r2SCAN run on ErSeO3F (space group P21/c) (remark: without LO-TO splitting) finished: highest Γ-point phonon frequency = 842 cm⁻¹
r2SCAN run on CuAuGa2O4 (space group P-6m2) (remark: signs depend on the cell's orientation) finished: 22 component of the linear electro-optic tensor r = -0.11 pm/V